First-principles data

niobium tungsten telluride NbWTe4, sheet, uniaxial strain ε_yy = +0.75%, y in-plane and ⊥ shortest lattice vector
functional: DFT-PBE
average DOS within approximately ±0.2 eV of the Fermi level: 0.667 states/eV per atom
energy relative to the unstrained structure: 0.576 meV atom⁻¹
uniaxial stress as force per unit width (positive for tension): 0.628 N/m

B2 AuZn
functional: DFT (LDA)
average DOS within approximately ±0.2 eV of the Fermi level: 0.233 states/eV per atom
average electron speed at the Fermi level: 15.28 10⁵ m/s

Ag-In-Sn compound Ag6InSn in P4/mmm, tetragonal, under biaxial strain of -4.5% in the (001) plane, other dimensions fixed
functional: DFT (LDA)
average DOS within approximately ±0.2 eV of the Fermi level: 0.287 states/eV per atom

Br1 Li1 N1 V1 in P-6m2, hexagonal, at the lattice parameters of LiVNCl
functional: DFT (LDA)
average DOS within approximately ±0.2 eV of the Fermi level: 0.507 states/eV per atom
near-E_F spin polarization: -14.48 %
maximum spin magnetic moment on a single atom: 0.674 μ_B

C1 N2 Nb2 Ti1 in I4mm, tetragonal
functional: DFT-PBE
average DOS within approximately ±0.2 eV of the Fermi level: 0.412 states/eV per atom

fcc calcium in Fm-3m, cubic, pressurized to 4 GPa
functional: DFT (LDA)
average DOS within approximately ±0.2 eV of the Fermi level: 1.076 states/eV per atom

titanium niobium carbide TiNbC2 in P4/mmm, tetragonal, pressurized to 4.5 GPa
functional: revPBE
average DOS within approximately ±0.2 eV of the Fermi level: 0.322 states/eV per atom
average electron speed at the Fermi level: 6.255 10⁵ m/s

Lu3ZrSe4 in Pm-3m
functional: DFT-PBEsol
remark: doubtful
average DOS within approximately ±0.2 eV of the Fermi level: 0.627 states/eV per atom

titanium indium nitride Ti2InN in P63/mmc, hexagonal, -0.75% uniaxial deformation along [11-20]
functional: DFT-r2SCAN
average DOS within approximately ±0.2 eV of the Fermi level: 0.515 states/eV per atom
energy relative to the unstrained structure: 0.582 meV atom⁻¹
stress along the uniaxial loading direction (positive for tension): -1.747 GPa

Mo1 Nb1 S3 Se1 in P3m1, trigonal, pressurized to 1.5 GPa
functional: DFT-r2SCAN
average DOS within approximately ±0.2 eV of the Fermi level: 0.436 states/eV per atom

Ta-Ti-W-Mo compound TaTiWMo in Pmmn, orthorhombic, ε = +3% along [100], all other strain components zero
functional: DFT-PBEsol
average DOS within approximately ±0.2 eV of the Fermi level: 1.024 states/eV per atom
energy relative to the unstrained structure: 13.70 meV atom⁻¹
stress along the uniaxial loading direction (positive for tension): 9.204 GPa

molybdenum nickel silicide MoNi2Si6 in P-3m1, trigonal, pressurized to 5 GPa
functional: DFT-r2SCAN
average DOS within approximately ±0.2 eV of the Fermi level: 0.246 states/eV per atom